| compound | system | functional | remark | result |
|---|---|---|---|---|
| atomic Cl adsorbed on amorphous Al2O3 with 7.2 F per nm² | adsorbate surface density 0.90 × 10¹⁸ m⁻² | r²SCAN+rVV10 | one small patch, and a learned potential made the glass; the surface is metastable, as it has a lower form; a bond of the surface opens | deformation energy of the surface 4.01 eV; interaction energy of the deformed adsorbate and surface -4.93 eV; nonlocal dispersion term of the adsorption energy -0.04 eV; zero-point energy change on adsorption 0.03 eV; highest harmonic wavenumber of the adsorbate 583 cm-1 |
| methylated amorphous SiO2 (a model of SiOCH), with 2.8 Si-CH3 and 1.4 OH per nm² | reaction O-H* + RuCp2 → O-Ru(C5H5)* + CpH (RuCp2 = bis(cyclopentadienyl)ruthenium) at a full inhibitor layer of (dimethylamino)trimethylsilane (bound by SiMe3(NMe2) + H* → SiC3H9* + C2H7N; 0.7 per nm²), 1.45 nm² cell, gas at 10 Pa | transition-state theory on ωB97M-V//r²SCAN+rVV10 | not checked against measurements; one patch of a glass that a learned potential made; the slab may have a lower form; with estimated vibrations | Arrhenius activation energy of the reaction from the adsorbed state (250 °C) 2.76 eV; log10 of the rate constant of the reaction from the adsorbed state in s⁻¹ (250 °C) -14.5; log10 of the reverse rate constant in s⁻¹ (250 °C) 6.0; Arrhenius activation energy of desorption of the gaseous product (250 °C) 1.17 eV; log10 of the rate constant of desorption of the gaseous product in s⁻¹ (250 °C) 7.3; log10 of the reaction probability per collision (250 °C) -25.3 |
| scission of surface-bound CCCCC into surface-bound CCC and C2 on Rh(111) | - | r²SCAN+rVV10//rev-vdW-DF2 | not checked against measurements; the slab's lower magnetic state isn't used | reaction energy (each species adsorbed separately) 0.06 eV |
| gas-phase bond cleavage in CFClBrI⁻ yielding CFClBr + I⁻ | - | ωB97M-V//ωB97X-D3(BJ) | not checked against measurements | dissociation energy at 0 K 0.51 eV |
| the gas-phase reaction NiF2 → NiF + F | - | a collision-limit estimate on CCSD(T)//PBE0-D3(BJ) | not checked against measurements; the program warned about an electronic state; a large T1 diagnostic | log10 of an upper bound on the high-pressure rate constant in s⁻¹ (200 °C) -38.9; log10 of an upper bound on the high-pressure rate constant in s⁻¹ (300 °C) -29.2; log10 of an upper bound on the high-pressure rate constant in s⁻¹ (400 °C) -22.3 |
| elementary step Al(CH$_{3}$)BrCl* → AlBrCl* + CH$_{3}$* on Al-terminated γ-phase TiAl(110) | - | rev-vdW-DF2 | - | Al-C distance in the transition state (breaking bond) 2.69 Å; magnitude of the transition state's imaginary frequency (rigid slab) 78 cm-1; net Bader charge on the adsorbate in the transition state -1.46 e; zero-point correction to the forward barrier -0.01 eV |
| interstitial H in a stack of orthorhombic Hf0.5Zr0.5O2 between W(001) electrodes with 6.0 more O per nm² | 0.9 angstrom from the electrode's outer atomic plane at interface no. 2, 7.5×10¹³ per square centimetre | LAK | one site in one model; not checked against measurements | formation energy at the electrode's Fermi level (against H2 molecules) -0.18 eV |
| slab model of the monoclinic HfO$_{2}$ (110) surface (P21/c, free-standing, 8 cation layers) | with 1 adsorbed HF per face in a 38 Å² surface unit cell | PBEsol on r²SCAN+rVV10 geometries | not checked against measurements | surface energy (mean of both faces, relative to the crystal and free HF at 0 K) 0.53 J/m2; energy relative to the bulk monoclinic (P21/c) phase and free HF at 0 K 155.2 meV per cation; energy change from the bare film (per HF taken up, negative if favorable) -2.375 eV |